Calculated properties

Task: estimate the DFT-PBE result for rubidium niobate (RbNbO3) (space group Pm, monoclinic) (on the lattice of KNbO3) (remark: doubtful: the cells may differ in a second way, such as a distortion that only some of them made, so their differences needn't come from the stated change).
Answer: computed lowest direct band-gap energy E_dir 2.335 eV

Task: estimate the HSE06@PBE result for wurtzite cadmium monosulfide (space group P6_3mc, hexagonal) (-1% biaxial strain in the (10-10) plane).
Answer: computed lowest direct band-gap energy E_dir 2.129 eV
As measured, unstrained CdS (hexagonal, P63mc) has a band gap of 2.42 eV.